Calculated properties

Within r²SCAN, NbTi₂O₆ (P3̄1m) is found to have a square root of the Fermi-surface average of v_F² of 1.56 10⁵ m/s, a plasma frequency along the a axis of 1.43 eV, a plasma frequency along the b axis of 1.43 eV and a ħω_p,c of 2.31 eV.

Within r²SCAN, Ti2MoIr (Fm-3m) is found to have a square root of the Fermi-surface average of v_F² of 4.16 10⁵ m/s, a plasma frequency along the a axis of 5.64 eV, a plasma frequency along the b axis of 5.64 eV and a ħω_p,c of 5.64 eV.